DFT results

LAK on r²SCAN geometries predicts that an O atom (bonded to 2 Ga and 1 Zn; 3.07 Å from the defect) at an O vacancy (charge +2; the missing O was bonded to 2 In and 2 Zn; nearest metals Zn at 2.2 Å, In at 2.4 Å, In at 2.4 Å, Ga at 3.0 Å and Zn at 3.5 Å) in amorphous InGaZnO4 (remark: such values missed their lab check; a learned potential made the glass; includes a lasting rearrangement of the glass) has a nuclear quadrupole coupling constant C_Q of ¹⁷O of 4.20 MHz.